formula  symmetry  system  theory  remark  result
monoclinic As2AuGe  C2/m  -  r2SCAN meta-GGA  -  lowest q = 0 optical phonon frequency ν_opt (minus sign if imaginary) 48.07 cm^-1
triclinic AsHg2I2  P-1  -  PET-MAD-S 1.6+D3(BJ) (machine-learned potential)  -  average volume per atom 33.2 A^3/atom
orthorhombic In2LaRh2Zn  Cccm  -  r2SCAN+SOC  doubtful  density of states within about 0.4 eV of the Fermi energy 0.620 states/eV per atom
trigonal C3Si2Ti  P3m1  -0.5% (10-10) biaxial strain  DFT (PBEsol)  -  E_strained − E_unstrained 0.802 meV per atom; ⟨σ_∥⟩ (tension positive) -2.238 GPa
monoclinic Cl2CsILi2  P2_1/m  -  evGW@r2SCAN  -  calculated E_g (direct) 8.077 eV
rhombohedral F6IrRb  R-3m  -  LAK  -  largest single-site spin moment (m_max) 1.404 μ_B
monoclinic F8SrY2  C2/m  -  r2SCAN meta-GGA  -  lowest q = 0 optical phonon frequency ν_opt (minus sign if imaginary) 14.19 cm^-1; mean high-frequency relative permittivity 2.411; zero-frequency electronic refractive index (directional average) 1.553
tetragonal LaPt2Sn2  I4/mmm  -  DFT (PBEsol)  -  lowest q = 0 optical phonon frequency ν_opt (minus sign if imaginary) 70.13 cm^-1; phonon-limited basal-plane resistivity at 300 K 12.62 uOhm cm; phonon-limited resistivity along the c axis at 300 K 37.86 uOhm cm; λ_e-ph 0.398; mean free path l_e of conduction electrons at 300 K 8.937 nm